DFT results

crystal	symmetry	method	result
HfV$_{3}$O$_{9}$	Cc, no. 9	r²SCAN+U	single-crystal elastic constant C44 17.3 GPa; single-crystal elastic constant C55 35.7 GPa; single-crystal elastic constant C66 35.9 GPa; single-crystal elastic constant C15 -6.8 GPa; single-crystal elastic constant C25 5.4 GPa; single-crystal elastic constant C35 10.5 GPa
ordered Cs$_{2}$Rb$_{0.5}$Na$_{0.5}$As	P$\bar{6}$m2, no. 187	r²SCAN+rVV10	m$_{e}$* (∥ ab) 0.19 m₀; conduction-band effective mass along c 0.22 m₀
GaOF	P4$_{1}$2$_{1}$2, no. 92	r2SCAN	energy offset between the first and second valence bands 0.04 eV
C$_{15}$H$_{12}$ClN$_{5}$O	P2$_{1}$, no. 4	r²SCAN+rVV10	a-axis hole mass m$_{h}$,a 2.5 m₀; effective mass of holes in the b direction 40 m₀; effective mass of holes along c* 47 m₀
Sc4SiPSe2	P2/m	r2SCAN	formation energy from the elements -1.60 eV/atom
ZrIrPdAl	F-43m	r2SCAN	DOS at the Fermi level 0.50 per eV per atom
Ag$_{2}$Au$_{5}$Ge$_{2}$	P$\bar{1}$, no. 2	r2SCAN	electron occupation of the 4p subshell per germanium atom 3.0; centre of gravity of the occupied Ge 4p states with respect to the Fermi energy -4.05 eV
K2PdSb2	Cmcm	r²SCAN + SOC	VB spin splitting 0.00 meV; k-linear spin-splitting coefficient of the valence band 0.00 eV Å; energy separation of the spin-split conduction bands 0.00 meV; k-linear conduction-band spin-splitting coefficient 0.00 eV Å
Sr$_{3}$ZnIn$_{3}$	C2/m, no. 12	r2SCAN	unscreened plasma frequency 2.74 eV; Fermi-surface rms average of v$_{F}$ 3.52 ×10⁵ m/s; interconnect figure of merit ρλ 25.8 ×10⁻¹⁶ Ω m²; min. plasma freq. 1.75 eV; largest principal value of ω$_{p}$ 3.93 eV; resistivity–mean free path product along the best axis 13.4 ×10⁻¹⁶ Ω m²
Cs$_{2}$TaClF$_{6}$	C2/m, no. 12	HSE06	calculated E$_{gap}$ 4.64 eV
BaSr$_{2}$SnS$_{4}$	Imma, no. 74	r²SCAN+rVV10 shifted to the HSE06 gap	a-axis refractive index at 589 nm 2.60; refractive index n$_{b}$ at 589 nm 2.62; n$_{c}$(589 nm) 2.60
Au$_{2}$PbP$_{2}$	Cmcm, no. 63	r2SCAN	electron occupation of the 3p subshell per phosphorus atom 3.5; centre of gravity of the occupied P 3p states with respect to the Fermi energy -5.29 eV